compound, space group, theory, arithmetic mean of the Voigt and Reuss shear moduli [GPa], Young's modulus (Voigt–Reuss–Hill average) [GPa], ω_max(Γ) of the simulation cell [cm⁻¹], ν (Hill average), vL (polycrystal) [km s⁻¹], polycrystalline shear wave velocity [km s⁻¹]
tetragonal NbScC2, "P4/mmm, #123", MACE-MPA-0 (machine-learned potential), 156.2, 381.6, 635.9, 0.221, 8.804, 5.266